First-principles data

Calculations on (CH3)2NH adsorbed on the clean Co(0001) surface (coverage 1.19 × 10¹⁴ cm⁻², molecular state) with rev-vdW-DF2 yield a minimum N-Co distance between adsorbate N and surface Co of 2.13 Å.